Calculated properties

r2SCAN on PBEsol geometries predicts that Ru72W18N10 in amorphous form (melt-quench model) (remark: a learned potential made the glass) has an approximate Ru contribution to the projected density of states at the Fermi level of 87 %, an approximate W contribution to the projected density of states at the Fermi level of 12 % and an approximate N contribution to the projected density of states at the Fermi level of 1 %.